Computed values

An O atom (bonded to 2 In, 1 Ga and 1 Zn; 2.65 Å from the defect) at interstitial H (charge +1; as a hydroxyl; nearest metals Ga at 2.4 Å, In at 2.6 Å, In at 2.8 Å, Zn at 2.9 Å and Ga at 3.1 Å) in a-InGaZnO4 (cooling rate 270 K/ps) was studied in r2SCAN meta-GGA (remark: not checked against measurements; a learned potential made the glass; without the cell's charged background, about 0.2 eV higher per unit of positive charge; with the core hole its sign may differ), where its O 1s binding energy shift in the initial-state approximation, relative to the O mean in the pristine film equals 0.05 eV and its initial-state ΔBE(O 1s) vs. the same atom without the defect equals 0.10 eV.